According to PBE+D3(BJ), MoSSe [P-3m1] (+3% uniaxial strain along [0001]) has an average transverse strain of -0.109 %.